Calculated properties

| Formula | Case | Functional | Remark | Ionization potential (IP) [eV] |
|---|---|---|---|---|
| MoSTe | sheet, +2% biaxial strain in its plane | DFT (PBEsol) | doubtful | 4.4 |